First-principles data

At the r2SCAN level, Ba2ScSbO6 (Fm-3m) (at 300 K) shows a heat-carrier mean free path (median) of 61 nm, a median group velocity of heat-carrying phonons of 3.2 km s⁻¹ and a median phonon scattering time for heat-carrying modes of 14 ps.
At the r2SCAN level, monoclinic SiP2O7 (P21/c) (at 300 K) shows a heat-carrier mean free path (median) of 18 nm, a median group velocity of heat-carrying phonons of 3.6 km s⁻¹ and a median phonon scattering time for heat-carrying modes of 5.2 ps.
According to r2SCAN+U, Fe2BP3O12 (P63/m, No. 176) (at 300 K) has a heat-carrier mean free path (median) of 69 nm, a median group velocity of heat-carrying phonons of 4.0 km s⁻¹ and a median phonon scattering time for heat-carrying modes of 19 ps.
At the r2SCAN level, Sr3YbRhO6 (R-3c, No. 167) (at 600 K) shows a heat-carrier mean free path (median) of 14 nm, a median group velocity of heat-carrying phonons of 2.9 km s⁻¹ and a median phonon scattering time for heat-carrying modes of 4.0 ps.
According to r2SCAN+U, SrCo2F6 (P-31m, No. 162) (at 300 K) has a heat-carrier mean free path (median) of 16 nm, a median group velocity of heat-carrying phonons of 2.5 km s⁻¹ and a median phonon scattering time for heat-carrying modes of 5.8 ps.
At the r2SCAN+rVV10 level, γ-germanium(II) selenide (P63mc, No. 186) (at 300 K) shows a heat-carrier mean free path (median) of 31 nm, a median group velocity of heat-carrying phonons of 1.9 km s⁻¹ and a median phonon scattering time for heat-carrying modes of 13 ps.
At the r2SCAN+rVV10 level, Ba5In4Te4S7 (Imm2, No. 44) (at 300 K) shows a heat-carrier mean free path (median) of 18 nm, a median group velocity of heat-carrying phonons of 1.4 km s⁻¹ and a median phonon scattering time for heat-carrying modes of 12 ps.
According to r2SCAN, Zr2O(PO4)2 (dizirconium oxide phosphate) (Cmce, No. 64) (at 300 K) has a heat-carrier mean free path (median) of 30 nm, a median group velocity of heat-carrying phonons of 3.4 km s⁻¹ and a median phonon scattering time for heat-carrying modes of 5.9 ps.